When a molybdenum atom occupying a titanium lattice site (Mo$_{\mathrm{Ti}}$) in SnNbTi$_{2}$ (P4/mmm, tetragonal) (site fraction 1/16) is calculated with r2SCAN meta-GGA, the lattice constant a is 4.432 Å, the lattice constant c is 3.627 Å, the mean distance from the doped site to its 12 nearest neighbours is 2.942 Å and the change in volume per atom is -0.263 %.
When Mo$_{4}$W$_{2}$TaTi$_{2}$ (C2/m, monoclinic) is calculated with MACE-MPA-0 (machine-learned potential) (remark: without LO-TO splitting), the highest zone-center phonon frequency is 261 cm⁻¹.
We ran PBEsol+D3(BJ) on a germanium atom occupying a phosphorus lattice site (Ge$_{\mathrm{P}}$) (next to 4 Ga) in Ga$_{4}$In$_{2}$P$_{5}$As (R3, rhombohedral) (site fraction 1/10) (remark: doubtful: it includes the strain energy of another functional's geometry) and found that its substitution energy is 1.2 eV.
When Ca$_{3}$Ba$_{3}$As$_{4}$P$_{2}$ (R32, rhombohedral) is calculated with r2SCAN meta-GGA, the volume is 31 Å³ per atom.
When Sn$_{4}$Ag (Ccce, orthorhombic) is calculated with PET-OMAD-S (machine-learned potential), the formation energy is 0.0 eV per atom.
When Hf4TiVN4 (Cm) is calculated with r2SCAN meta-GGA, the bulk modulus is 224 GPa.
When Ga$_{4}$Rh$_{4}$ZrHf$_{3}$Mg$_{4}$ (P$\bar{4}$3m, cubic) is calculated with MS0, the density of states within about 0.4 eV of the Fermi level is 0.431 states/eV per atom and the energy of mixing from MgHfRhGa and MgZrRhGa in the F-43m structure is -1.257 meV/atom.
We ran r2SCAN meta-GGA on Sc$_{6}$Se$_{5}$ (C2/m, monoclinic) and found that its formation energy is -1.6 eV per atom.